near-interface Ge dangling bond with two Si and one Ge back-bonds at SiO₂ on strain-relaxed Si₀.₅Ge₀.₅(001), 0.5 Å into the Si0.5Ge0.5 from interface 2, total charge 0, reaction: Ge-H + HCl → Ge-Cl + H2 by r2SCAN + harmonic transition-state theory (remark: one path at one site in one model; only H's modes are counted; no tunnelling; not checked against measurements) -> k_r,H/k_r,D at 125 °C 2.2, k_r,H/k_r,D at 400 °C 2.0
Si dangling bond back-bonded to three O atoms near the SiO₂/Si(110) interface, 4.3 Å into the amorphous SiO2 from interface 2, total charge 0, reaction: Si-H + H2O → Si-OH + H2 by r2SCAN + harmonic transition-state theory (remark: one path at one site in one model; may include a change elsewhere in the stack; only H's modes are counted; no tunnelling; not checked against measurements) -> k_r,H/k_r,D at 125 °C 1.7, k_r,H/k_r,D at 400 °C 1.8
a Ge dangling bond (backed by two Si and one Ge) near the interface of SiO2 on relaxed Si0.25Ge0.75(001), 0.9 Å into the Si0.25Ge0.75 from interface 1, total charge 0, reaction: Ge• + HF → Ge-F + H by r2SCAN + harmonic transition-state theory (remark: one path at one site in one model; the released atom ends up bonded, not free; an end point may not be fully relaxed; the products have a lower arrangement; only H's modes are counted; no tunnelling; not checked against measurements) -> k_r,H/k_r,D at 125 °C 2.6, k_r,H/k_r,D at 400 °C 1.8
vacant O site near the interface of SiO₂ on 4H-SiC (0001) and (000-1), 5.2 Å into the amorphous SiO2 from interface 1, the Si face, (0001), of 4H-SiC against SiO2, total charge 0, reaction: Si-Si + a free H atom → Si• + H-Si, or a bridge of H by r2SCAN + harmonic transition-state theory (remark: one path at one site in one model; more than one step, with one saddle converged; only H's modes are counted; no tunnelling; not checked against measurements) -> k_r,H/k_r,D at 125 °C 4.5, k_r,H/k_r,D at 400 °C 2.3
Ge dangling bond back-bonded to three O atoms near the GeO₂/Ge(001) interface, 3.7 Å into the amorphous GeO2 from interface 2, total charge 0, reaction: Ge-H + NH3 → Ge-NH2 + H2 by r2SCAN + harmonic transition-state theory (remark: one path at one site in one model; the bonds that change differ from those named; more than one step, with one saddle converged; the products have a lower arrangement; only H's modes are counted, with one too many at the saddle; no tunnelling; not checked against measurements) -> k_r,H/k_r,D at 125 °C 0.8, k_r,H/k_r,D at 400 °C 1.1
a Si dangling bond (backed by two Si and one O) near the interface of HfO2/SiO2 on Si(001) (model 2), 0.5 Å into the Si from interface 1, the upper (001) face of Si against SiO2, total charge -1, reaction: Si-H + H in a bond of the channel → bare Si + H2 by r2SCAN + harmonic transition-state theory (remark: one path at one site in one model; the bonds that change differ from those named; an end point may not be fully relaxed; the products have a lower arrangement; only H's modes are counted; no tunnelling; the same calculation in HSE06 missed its lab check) -> k_r,H/k_r,D at 125 °C 3.2, k_r,H/k_r,D at 400 °C 2.5